Simulation summary

When 2H-aluminum nitride (+0.5% [0001] uniaxial strain) is calculated with revTPSS, the E_strain is 0.239 meV per atom and the tension-positive uniaxial stress is 1.600 GPa.